Mo-on-Mo(110) thermal ALD with a Mo(C5H5)(allyl)(CO)2 dose ahead of each HCOOH dose, doses: 10 Pa for 2 s then 100 Pa for 10 s, with 5 s purges
functional: a mean-field microkinetic model on optB88-vdW//rev-vdW-DF2 (worse than guessing on published processes)
remark: this model missed its lab check; the precursor already loosens a ligand as it lands; the model has no sink for the precursor's carbon, so any that stays limits growth; saturation is unsure, as dense layers rebuild the surface; no growth of Mo, with solid C favoured; that may be false, as this functional puts deposition too far uphill
net Mo loading per cycle at T = 100 °C: 0.00 atoms/nm²
net Mo loading per cycle at T = 200 °C: 0.00 atoms/nm²
net Mo loading per cycle at T = 300 °C: 0.00 atoms/nm²
net Mo loading per cycle at T = 400 °C: 0.00 atoms/nm²